We ran LDA on triclinic Br3I [P-1] and found that its orientationally averaged effective hole mass (harmonic average) is 2.092 m₀.
When BaPdO3 [P63/mmc] is calculated with PBEsol+U, the orientationally averaged effective hole mass (harmonic average) is 2.905 m₀.
When orthorhombic CSe2 [Pbcn] is calculated with LDA, the orientationally averaged effective hole mass (harmonic average) is 0.548 m₀.
We ran PBEsol on tetragonal Al5Bi2PSb2 [I-4m2] and found that its orientationally averaged effective hole mass (harmonic average) is 0.093 m₀.
When triclinic C12H14N4O6Hg [P-1] (at the lattice parameters of C12H14N4O6Zn) is calculated with r2SCAN (remark: doubtful), the orientationally averaged effective hole mass (harmonic average) is 3.620 m₀.
We ran r2SCAN on monoclinic Na4GaCl5 (sodium gallium chloride) [C2/m] and found that its orientationally averaged effective hole mass (harmonic average) is 2.256 m₀.
We ran r2SCAN+D4 on rhombohedral Li6UO6 (lithium uranium oxide) [R-3m] (under biaxial strain of +3% in the (0001) plane) (remark: doubtful) and found that its orientationally averaged effective hole mass (harmonic average) is 2.511 m₀.
We ran HISS+SOC on monoclinic CH3F [P21/c] (remark: doubtful) and found that its orientationally averaged effective hole mass (harmonic average) is 2.620 m₀.
When trigonal Ba2PbTe3 (barium lead telluride) [P-3m1] (under biaxial strain of +2% in the (0001) plane) is calculated with HSE06 (remark: doubtful: two programs disagree under PBEsol), the orientationally averaged effective hole mass (harmonic average) is 0.629 m₀.
When anatase-type O2Sn [I41/amd] (at the lattice parameters of ZrO2) is calculated with r2SCAN+SOC (remark: doubtful), the orientationally averaged effective hole mass (harmonic average) is 5.199 m₀.
When C7Cl9N [Fdd2] is calculated with r2SCAN+D3(BJ) (remark: doubtful), the orientationally averaged effective hole mass (harmonic average) is 2.773 m₀.
We ran HSE06 on LiYTi2O6 [R3] (remark: doubtful) and found that its orientationally averaged effective hole mass (harmonic average) is 6.145 m₀.